* amorphous InGaZnO4, O atom (bonded to 3 In and 1 Ga; 3.56 Å from the defect) at an O vacancy with one H 2.6 Å away (charge -1; as H on metal; the missing O was bonded to 1 In, 1 Ga and 1 Zn; the metals nearest to the vacant site are In at 1.5 Å, Ga at 1.6 Å, Ga at 2.6 Å, Ga at 3.5 Å and Ga at 3.6 Å): LAK on r2SCAN geometries (remark: such values missed their lab check; a learned potential made the glass; the structure isn't a minimum in HSE06; metals trap two of the electrons, and in HSE06 such forms are almost never as stable as charge +1) ¹⁷O C_Q -2.17 MHz
* hydroxylated α-cristobalite SiO$_{2}$(101) (single silanols, 4.9 OH/nm²), loss peak (mostly the B-O stretch of O bonded to B and Si) in the infrared difference spectrum (after less before, reacting groups only, field normal to the surface, 20 cm-1 line width) of the step B-O-H* + HfCl4 → B-O-HfCl3* + HCl (earlier: BCl3 binds at O-H and loses Cl as HCl, then H2O replaces the grafted group's Cl with OH, releasing HCl (twice)), A$_{cell}$ = 1.6 nm²: r2SCAN+rVV10 (remark: such values missed their lab check in r2SCAN+rVV10; the product may have lower forms) vibrational frequency in the harmonic approximation 1428 cm-1
* bare Ta(110), ordered monolayer of the thiol C12H10S (R-SH → RS* + ½ H2, R = biphenyl-4-yl), 5.21 molecules per nm², 2 per cell: BEEF-vdW on rev-vdW-DF2 geometries (remark: this kind of calculation missed its lab check; such changes were mostly too negative) work function change upon coating -2.04 eV
* substitutional Cl on the Cu site at the coincidence-site interface of Al-terminated θ-CuAl$_{2}$(001) and N-terminated WC-structured TaN(0001), substitutional on Cu (2.5 Å from the interface plane, one solute per 1.08 nm²), 3:15 commensurate cells, misorientation 15°, TaN strains 0.1% and -3.7%: DFT-r2SCAN (remark: not checked against measurements; an idealized interface, with no sites tried inside the TaN) segregation energy from its most stable form, off the lattice sites beside an empty Cu site, in bulk CuAl2 (negative if bound) -1.50 eV
* clean Ge(100)-p(2×2) with buckled dimers, Si atom (bonded to 3 H and N; one of 3 alike) of intact adsorbed trisilylamine, coverage 0.78 × 10¹⁴ cm⁻²: HSE06 ΔSCF on r2SCAN+rVV10 geometries (remark: not checked against measurements; at best metastable, as a reacted form is lower) Si 2p3/2 core-level shift (CLS) referenced to Si coordinated by 3 H and N in gas-phase SiH$_{3}$(NSi$_{2}$H$_{6}$) -0.72 eV
* amorphous In-Ga-Zn-O (In:Ga:Zn = 2:1:3), In atom (bonded to 6 O; 2.75 Å from the defect) at interstitial H (charge -1; as a hydroxyl; nearest metals Zn at 2.5 Å, In at 2.5 Å, Zn at 2.5 Å, Zn at 2.6 Å and In at 2.7 Å): LAK on r2SCAN geometries (remark: such values missed their lab check, which had only other elements; a learned potential made the glass; it may ionize in a larger cell; metals trap two of the electrons, and in HSE06 such forms are almost never as stable as charge +1; the sign means little, as η is near 1) ¹¹⁵In NMR quadrupolar coupling parameter C_Q 212 MHz
* TaAl$_{3}$ in I4/mmm, #139, D0₂₂, (110)[1$\bar{1}$0] shear, other stress components relaxed: DFT-r2SCAN (remark: past the first instability in r2SCAN) bond distance r_Ta–Al (bond with the largest elongation, shear strain 17.5%) 3.009 Å, bond distance r_Ta–Al (bond with the largest elongation, shear strain 18.8%) 3.021 Å, bond distance r_Ta–Al (bond with the largest elongation, shear strain 21%) 3.041 Å, bond distance r_Ta–Al (bond with the largest elongation, shear strain 24.5%) 3.073 Å
* (0001) face of bare rhenium, ordered monolayer of the thiol C10H5F17S (R-SH → RS* + ½ H2, R = 1H,1H,2H,2H-perfluorodecyl): BEEF-vdW on rev-vdW-DF2 geometries (remark: not checked against measurements; a small difference, which magnifies errors) incremental reaction energy per added molecule (2.54 → 3.05 nm⁻², negative if exothermic) -3.3 eV, incremental reaction energy per added molecule (3.05 → 3.81 nm⁻², negative if exothermic) -2.1 eV